With r²SCAN, we obtain for Ni2Rh2IrPt2 (C2/m) a closest Ni–Ni contact distance of 2.57 angstrom, a NN Ni–Rh separation of 2.59 angstrom, a NN Rh–Ir separation of 2.63 angstrom and a NN Ir–Pt separation of 2.65 angstrom.
Calculations on BaHoCuTe3 (Cmcm) with r²SCAN+rVV10 yield a NN Cu–Te separation of 2.64 angstrom, a NN Ho–Te separation of 3.00 angstrom and a NN Ba–Te separation of 3.45 angstrom.
With r²SCAN, we obtain for WCo2Rh (Ama2) a NN W–Co separation of 2.53 angstrom, a NN W–Rh separation of 2.55 angstrom and a NN Co–Rh separation of 2.56 angstrom.
Calculations on AgInSnTe4 (I-4) with r²SCAN+rVV10 yield a NN Sn–Te separation of 2.78 angstrom, a NN Ag–Te separation of 2.79 angstrom and a NN In–Te separation of 2.82 angstrom.
With r²SCAN, we obtain for ScTiAu4Ga2 (P4/mmm) a NN Au–Ga separation of 2.78 angstrom, a NN Ti–Au separation of 2.78 angstrom and a NN Sc–Au separation of 2.85 angstrom.
Calculations on Rb2Zn2O3 (C2/m) with r²SCAN yield a NN Zn–O separation of 1.90 angstrom and a NN Rb–O separation of 2.75 angstrom.
With r²SCAN, we obtain for Y2Mn4Zn3C3 (C2/c) a NN Mn–C separation of 1.96 angstrom, a NN Y–C separation of 2.41 angstrom and a closest Zn–Zn contact distance of 2.68 angstrom.
Calculations on La2RhAuCd4 (Amm2) with r²SCAN yield a NN La–Rh separation of 2.58 angstrom, a NN Rh–Cd separation of 2.83 angstrom, a NN Au–Cd separation of 2.88 angstrom and a NN La–Au separation of 2.93 angstrom.
With r²SCAN+U, we obtain for Ni5SnO4(BO3)2 (Pnma) a NN B–O separation of 1.37 angstrom, a NN Ni–O separation of 1.96 angstrom and a NN Sn–O separation of 2.01 angstrom.
Calculations on Ti5Rh6In (P2/m) with r²SCAN yield a NN Ti–Rh separation of 2.61 angstrom and a NN Rh–In separation of 2.73 angstrom.
Calculations on (ClO2)GeF5 (C2221) with r²SCAN+rVV10 yield a NN Cl–O separation of 1.41 angstrom and a NN Ge–F separation of 1.74 angstrom.
With r²SCAN, we obtain for K2IrF6 (P-3m1) a NN Ir–F separation of 1.95 angstrom and a NN K–F separation of 2.79 angstrom.
With r²SCAN+rVV10, we obtain for C8H4Cl2N2 (C2/c) a NN C–H separation of 1.08 angstrom, a NN C–N separation of 1.29 angstrom and a NN C–Cl separation of 1.73 angstrom.
With r²SCAN, we obtain for V5Mo4Pd (P4/mmm) a NN V–Mo separation of 2.60 angstrom and a NN V–Pd separation of 2.71 angstrom.
Calculations on BaAuScSe2S (Cmcm) with r²SCAN yield a NN Au–S separation of 2.52 angstrom, a NN Au–Se separation of 2.55 angstrom, a NN Sc–S separation of 2.75 angstrom and a NN Ba–S separation of 3.16 angstrom.
With r²SCAN, we obtain for BaSrCaAg (P4mm) a NN Ca–Ag separation of 3.21 angstrom, a NN Ba–Ag separation of 3.55 angstrom and a closest Sr–Sr contact distance of 4.00 angstrom.
Calculations on La8Ir5Pd (I-4) with r²SCAN yield a NN La–Ir separation of 2.83 angstrom and a NN La–Pd separation of 2.95 angstrom.
Calculations on ordered FeGa0.2Al0.8 (P4/mmm) with r²SCAN yield a closest Al–Al contact distance of 2.62 angstrom, a closest Fe–Fe contact distance of 2.62 angstrom and a closest Ga–Ga contact distance of 2.62 angstrom.
With r²SCAN, we obtain for MoRu3Si2 (P4/mmm) a NN Ru–Si separation of 2.46 angstrom and a NN Mo–Ru separation of 2.75 angstrom.
With r²SCAN+U, we obtain for BaSr4Fe5O15 (P4/mmm) a NN Fe–O separation of 1.90 angstrom, a NN Sr–O separation of 2.70 angstrom and a NN Ba–O separation of 2.74 angstrom.
With r²SCAN+rVV10, we obtain for C20H22O6 (C2) a NN H–O separation of 0.98 angstrom, a NN C–H separation of 1.08 angstrom, a closest C–C contact distance of 1.39 angstrom and a NN C–O separation of 1.40 angstrom.
With r²SCAN+rVV10, we obtain for KC6O3NH2Cl2 (P-1) a NN C–H separation of 1.08 angstrom, a NN O–N separation of 1.24 angstrom, a NN C–O separation of 1.26 angstrom, a closest C–C contact distance of 1.37 angstrom, a NN C–Cl separation of 1.73 angstrom and a NN K–O separation of 2.66 angstrom.
With r²SCAN+rVV10, we obtain for CsBi5S8 (C2/m) a NN Bi–S separation of 2.74 angstrom and a NN Cs–S separation of 3.72 angstrom.
Calculations on Na4Zr3S8 (R-3m) with r²SCAN yield a NN Zr–S separation of 2.57 angstrom and a NN Na–S separation of 2.68 angstrom.
Calculations on Y4Ni3FeO12 (P-1) with r²SCAN+U yield a NN Fe–O separation of 1.92 angstrom, a NN Ni–O separation of 1.93 angstrom and a NN Y–O separation of 2.24 angstrom.
Calculations on RbCoBr2F (P2_1/m) with r²SCAN+U+rVV10 yield a NN Co–F separation of 1.91 angstrom, a NN Co–Br separation of 2.58 angstrom and a NN Rb–F separation of 2.65 angstrom.
With r²SCAN, we obtain for NiAlSn (F-43m) a NN Ni–Al separation of 2.55 angstrom and a NN Ni–Sn separation of 2.55 angstrom.
Calculations on Cr4ZnC2P (P-6m2) with r²SCAN yield a NN Cr–C separation of 1.99 angstrom, a NN Cr–P separation of 2.41 angstrom and a NN Cr–Zn separation of 2.73 angstrom.
Calculations on K3CeU2O9 (P3m1) with r²SCAN+U yield a NN U–O separation of 2.06 angstrom, a NN Ce–O separation of 2.21 angstrom and a NN K–O separation of 3.04 angstrom.
With r²SCAN, we obtain for Nb4Fe3Si5 (Amm2) a NN Fe–Si separation of 2.35 angstrom, a closest Fe–Fe contact distance of 2.40 angstrom, a closest Nb–Nb contact distance of 2.77 angstrom and a NN Nb–Si separation of 2.77 angstrom.
Calculations on Fe6Si2B (P-62m) with r²SCAN yield a NN Fe–B separation of 2.09 angstrom and a NN Fe–Si separation of 2.38 angstrom.
With r²SCAN+rVV10, we obtain for Ag2CdSnBr6 (R3) a NN Cd–Br separation of 2.75 angstrom, a NN Ag–Br separation of 2.79 angstrom and a NN Sn–Br separation of 2.92 angstrom.